Computed values

Mg₄Nb₄FeRu₃Ni₄ [P4̄3m, no. 215] was studied in LDA (VWN) (remark: doubtful: it includes the strain energy of another functional's geometry), where its mixing enthalpy with respect to F4̄3m MgNbRuNi and F4̄3m MgNbFeNi equals 1.836 meV/atom.